Neutral Br_Hg in monoclinic Br4 Hg1 Pb2 (space group #12) (relative to the pure elements, supercell of 35 atoms) was studied in r2SCAN, where its formation energy equals 0.2 eV.
Within mBEEF, neutral v_S (site 8 of 8) in trigonal Hg1 Mg2 S8 Zn5 (space group #156) (relative to the pure elements, supercell of 64 atoms) (remark: doubtful: it includes the strain energy of another functional's geometry) is found to have a formation energy of 4.3 eV.
A neutral Cu vacancy in AgCu2 (space group I4/mmm) (27-atom cell, Cu-rich) was studied in r2SCAN, where its formation energy equals 0.8 eV.
Within r2SCAN+rVV10, neutral v_Co in D019 Co₃Pt (space group #194) (supercell of 24 atoms, under platinum-rich conditions) is found to have a formation energy of 1.8 eV.
A neutral Y interstitial in YPtSi (space group Pnma) (24-atom cell, from the pure elements) was studied in HSE06 (remark: doubtful: it includes the strain energy of another functional's geometry), where its formation energy equals 4.9 eV.
Neutral v_Ba in monoclinic Ba1 Fe1 Ni1 P2 (space group #5) (relative to the pure elements, supercell of 30 atoms) was studied in PET-OMat-S (machine-learned potential), where its formation energy equals 2.5 eV.
A neutral O vacancy in Sc2Ti2Sn2O (space group I4/mmm) (35-atom cell, from the pure elements) was studied in HSE06 (remark: doubtful: it includes the strain energy of another functional's geometry), where its formation energy equals 5.0 eV.
Neutral Sc_Pd (site 3 of 5) in tetragonal Pd14 Sc1 V1 (space group #123) (relative to the pure elements, supercell of 32 atoms) was studied in r2SCAN+rVV10 (remark: doubtful: it includes the strain energy of another functional's geometry), where its formation energy equals -3.2 eV.
Within PBEsol, neutral v_Ti (13-fold site) in hexagonal Cu1 Ga2 Ti6 (space group #189) (relative to the pure elements, supercell of 27 atoms) is found to have a formation energy of 2.8 eV.
Within PBEsol, a neutral Ni-on-Sb antisite in Ni9SiSb2 (space group P4/mmm) (48-atom cell, from the pure elements) is found to have a formation energy of 0.7 eV.
Neutral Cr_Fe in rhombohedral Cr3 Fe1 Mo2 (space group #166) (relative to the pure elements, supercell of 24 atoms) was studied in SevenNet-0 (machine-learned potential), where its formation energy equals 0.2 eV.
Within PBEsol, neutral Oᵢ in orthorhombic Mo1 Rh2 (space group #63) (supercell of 36 atoms, under rhodium-rich conditions) is found to have a formation energy of 0.5 eV.
Neutral v_N (next to 3 Al and 1 In) in trigonal Al2 In1 N4 Sc1 (space group #156) (relative to the pure elements, supercell of 32 atoms) was studied in SevenNet-0 (machine-learned potential), where its formation energy equals 3.6 eV.
Within TM, neutral v_Al in tetragonal Al1 Cl1 H4 Na2 O4 (space group #129) (relative to the pure elements, supercell of 48 atoms) (remark: doubtful: it includes the strain energy of another functional's geometry) is found to have a formation energy of 8.4 eV.
Neutral Hᵢ in tetragonal Ga1 La1 Rh1 (space group #129) (relative to the pure elements, supercell of 24 atoms) was studied in r2SCAN+D3(BJ)-ATM, where its formation energy equals -0.8 eV.
A neutral Si-on-W antisite in NbWSiC3 (space group P3m1) (24-atom cell, from the pure elements) was studied in r2SCAN (remark: doubtful), where its formation energy equals -0.9 eV.
A neutral In-on-Cu antisite (site 2 of 2) in Cu6InGa (space group P-6m2) (24-atom cell, from the pure elements) was studied in LDA (remark: doubtful: it includes the strain energy of another functional's geometry), where its formation energy equals 0.5 eV.
Neutral Pd_Si in triclinic P1 Pd8 Si2 (space group #2) (relative to the pure elements, supercell of 33 atoms) was studied in r2SCAN, where its formation energy equals 2.9 eV.
Within HSE06, neutral v_Te (site 1 of 6) in monoclinic Cd4 Hg1 Te6 Zn1 (space group #8) (relative to the pure elements, supercell of 36 atoms) is found to have a formation energy of 2.9 eV.
Within PBEsol, neutral v_O (site 3 of 4) in monoclinic Gd2 O7 Si2 (space group #14) (relative to the pure elements, supercell of 44 atoms) is found to have a formation energy of 6.0 eV.
Within PBEsol, a neutral Fe interstitial in FeCuO3 (space group R-3) (40-atom cell, from the pure elements) (remark: not the ground state) is found to have a formation energy of 0.0 eV.
Neutral Ptᵢ in tetragonal Pt1 Si1 Zr4 (space group #124) (relative to the pure elements, supercell of 24 atoms) was studied in PET-MAD-S 1.6 (machine-learned potential), where its formation energy equals 1.2 eV.
Within PBEsol, a neutral Ba vacancy in Ba2CdTeO6 (space group Fm-3m) (30-atom cell, from the pure elements) is found to have a formation energy of 9.3 eV.
Within PBEsol, neutral v_Se (next to 1 Cd and 3 Hg) in monoclinic Cd3 Hg2 Se2 Te3 (space group #8) (relative to the pure elements, supercell of 30 atoms) is found to have a formation energy of 1.6 eV.
Neutral v_Sr in tetragonal Ag5 Ga3 Sr2 (space group #115) (relative to the pure elements, supercell of 30 atoms) was studied in r2SCAN+D4 (remark: doubtful: it includes the strain energy of another functional's geometry), where its formation energy equals 3.3 eV.
Within PBEsol, neutral Oᵢ in cubic Cu3 Te4 Zn1 (space group #215) (relative to the pure elements, supercell of 32 atoms) (remark: doubtful) is found to have a formation energy of -0.5 eV.
Within MACE-MPA-0 (machine-learned potential), neutral v_Si in Heusler-type Mn₃Si (supercell of 32 atoms, under manganese-rich conditions) is found to have a formation energy of 1.8 eV.
Within PBEsol, neutral Pd_Hf in cubic Hf1 Pd3 (space group #221) (supercell of 32 atoms, under hafnium-rich conditions) is found to have a formation energy of 3.8 eV.
Neutral Oᵢ in trigonal Bi2 Ni1 Ti6 (space group #157) (relative to the pure elements, supercell of 27 atoms) was studied in LDA (remark: doubtful: it includes the strain energy of another functional's geometry), where its formation energy equals -4.9 eV.
Within SevenNet-l3i5 (machine-learned potential), a neutral Pd vacancy (site 2 of 4) in Pd9AuSn2 (space group P4/mmm) (24-atom cell, from the pure elements) is found to have a formation energy of 0.9 eV.
Neutral v_Ta (site 2 of 5) in monoclinic C4 Nb3 Ta5 (space group #8) (relative to the pure elements, supercell of 36 atoms) was studied in PET-OMat-S (machine-learned potential), where its formation energy equals 4.3 eV.
Within PBEsol, neutral Liᵢ in orthorhombic perovskite YbCrO₃ (relative to the pure elements, supercell of 40 atoms) is found to have a formation energy of 1.6 eV.